First-principles data

am-InGaZnO4 with a surface OH concentration of 6.9 per nm², surface Zn atom (bonded to 3 O, and to Cl of the adsorbate; 3.3 Å below the adsorbate-free surface's top heavy atom) beside reacted GaCl3 (split into Cl2Ga (on O) and Cl (on Zn)), θ = 0.86 nm⁻² / r2SCAN ΔSCF on r2SCAN+rVV10 geometries (remark: its lab check passed, but had no case like this; one small patch, and a learned potential made the glass; the surface is metastable, as it has a lower form; its calibration, in a metal, may not carry over; other products may be lower) / Zn 2p3/2 core-electron binding energy (CEBE) from the adsorbate-free substrate's vacuum level on a scale anchored to one measured line: 1026.11 eV